Simulation summary

Crystal; Space group; Functional; Remark; Highest-frequency Γ mode without LO–TO splitting [cm-1]
BaCa3Zn4Ge4; C2/m; PET-OMAD-S (machine-learned potential); without LO-TO splitting; 235